DFT-r2SCAN gives the (111) surface of La2Zr2O7 (space group C2/m) (ending in O over O and La) a theoretical surface bandgap Eg of 4.31 eV.
r2SCAN+U gives InTiVF6 (001) (space group C2/c) (top layer half a layer of In, then 3 F) a theoretical surface bandgap Eg of 1.43 eV.
DFT-r2SCAN predicts that SrRuO4 (112) (space group I41/a) (top layer O, then O) has a theoretical surface bandgap Eg of 0.73 eV.
DFT-r2SCAN predicts that AgPd(SO4)2 (101) (space group C2/m) (top layer 4 O, then S) has a theoretical surface bandgap Eg of 0.35 eV.